First-principles data

| formula | system | functional | remark | result |
|---|---|---|---|---|
| amorphous Ga-Zn-O with Ga:Zn = 1:5 | pristine structure | LAK ΔSCF on r²SCAN geometries | such values missed their lab check; a learned potential made the glass | Δ⟨E<sub>B</sub>(O 1s) − E<sub>B</sub>(Ga 2p)⟩ relative to crystalline β-Ga<sub>2</sub>O<sub>3</sub>, mean of 7 quenched samples -0.17 eV; change in mean BE(O 1s) − BE(Ga 2p), quenched minus crystalline β-Ga<sub>2</sub>O<sub>3</sub>, lowest of 7 quenched samples -0.31 eV; change in the average core-level binding-energy difference O 1s minus Ga 2p from crystalline β-Ga<sub>2</sub>O<sub>3</sub>, maximum among 7 quenched samples -0.02 eV; 1σ spread of the change in the mean binding energy difference (O 1s − Ga 2p) across 7 quenched samples 0.09 eV; sample-averaged shift (7 quenched samples) in the mean O 1s minus Zn 2p binding-energy difference, referenced to crystalline ZnO -0.29 eV; shift of the mean BE(O 1s) − BE(Zn 2p) versus crystalline ZnO, minimum over 7 quenched samples -0.40 eV |
| amorphous Ga-Zn-O with Ga:Zn = 1:1 | quenched sample no. 6, free of defects | LAK ΔSCF on r²SCAN geometries | such values missed their lab check; a learned potential made the glass | shift in mean XPS binding energy difference (O 1s − Ga 2p), referenced to crystalline β-phase Ga<sub>2</sub>O<sub>3</sub> -0.02 eV; change in mean BE(O 1s) − mean BE(Zn 2p) vs. crystalline ZnO -0.12 eV |